Computed values

C on O's site next to Sn on Si's site in alpha-quartz SiO2 (space group P3221) (charge +1, spin 1/2, about C1 symmetry, nucleus: O with 1 C at 1.42 Å, 1 Si at 1.70 Å and 1 Sn at 2.30 Å, part of the defect, 1.42 Å from the atom with the most spin) was studied in r2SCAN on HSE06 geometries (remark: this charge is never the stable one; in a test radical the isotropic part was over 25% off the all-electron value), where its isotropic ¹⁷O hyperfine coupling a equals -10.5 MHz and its axial ¹⁷O hyperfine coupling b (A∥ = a + 2b) equals -9.27 MHz.